Simulation summary

Q: What does r2SCAN+U+rVV10 give for V2HfO5 (P21/c)?
A: The density is 7.05 g/cm³ and the energy above competing phases is 28 meV/atom.

Task: estimate the r2SCAN+rVV10 result for Ni4CuSe5 (Cmcm).
Answer: density 7.22 g/cm³, energy above competing phases 37 meV/atom, cohesive energy 4.03 eV/atom and states at Fermi level 0.40 per eV per atom

Q: What does r2SCAN give for MoNbO2 (Cmc21)?
A: The density is 7.19 g/cm³, the energy above competing phases is 100 meV/atom, the cohesive energy is 6.43 eV/atom and the states at Fermi level is 0.41 per eV per atom.

Task: estimate the PBEsol result for Pt3S2 (Pnnm).
Answer: density 13.12 g/cm³ and states at Fermi level 0.41 per eV per atom

Q: What does r2SCAN+rVV10 give for MgAlSb (P3)?
A: The density is 3.90 g/cm³, the energy above competing phases is 113 meV/atom, the cohesive energy is 3.00 eV/atom and the states at Fermi level is 0.15 per eV per atom.

Task: estimate the r2SCAN+rVV10 result for Bi2TcO5 (P4/ncc).
Answer: density 8.55 g/cm³, energy above competing phases 143 meV/atom and cohesive energy 4.61 eV/atom

Q: What does r2SCAN give for AlN9 (I-4)?
A: The density is 1.19 g/cm³, the energy above competing phases is 659 meV/atom and the cohesive energy is 4.35 eV/atom.

Task: estimate the r2SCAN+rVV10 result for NiMg2P2 (I-4m2).
Answer: density 2.96 g/cm³, energy above competing phases 406 meV/atom, cohesive energy 3.44 eV/atom and states at Fermi level 0.49 per eV per atom

Task: estimate the r2SCAN+rVV10 result for Sn5Nb2O6 (P-1) (no spin).
Answer: density 5.86 g/cm³, cohesive energy 5.39 eV/atom and states at Fermi level 0.064 per eV per atom

Task: estimate the r2SCAN+rVV10 result for ZrCrSe3F (C2/m).
Answer: density 5.27 g/cm³, energy above competing phases 48 meV/atom, cohesive energy 4.86 eV/atom and states at Fermi level 0.03 per eV per atom

Task: estimate the r2SCAN+rVV10 result for VMn2Te5 (C2/m).
Answer: density 6.37 g/cm³, energy above competing phases 24 meV/atom, cohesive energy 3.52 eV/atom and states at Fermi level 0.35 per eV per atom

Q: What does r2SCAN+U give for VCu3O5 (C2/m)?
A: The density is 4.78 g/cm³ and the states at Fermi level is 0.191 per eV per atom.

Q: What does r2SCAN+rVV10 give for HfSbPS6 (P21/c)?
A: The density is 3.98 g/cm³, the energy above competing phases is 48 meV/atom and the cohesive energy is 4.26 eV/atom.

Task: estimate the r2SCAN+rVV10 result for ZnAl2SnO5 (I4mm).
Answer: density 4.51 g/cm³, energy above competing phases 377 meV/atom and cohesive energy 5.23 eV/atom

Q: What does r2SCAN give for W2Mn2O9 (C2/c)?
A: The density is 7.34 g/cm³, the energy above competing phases is 54 meV/atom and the cohesive energy is 5.87 eV/atom.

Q: What does r2SCAN give for Sn2MnHf (P-3m1)?
A: The density is 8.53 g/cm³, the energy above competing phases is 155 meV/atom, the cohesive energy is 4.10 eV/atom and the states at Fermi level is 0.36 per eV per atom.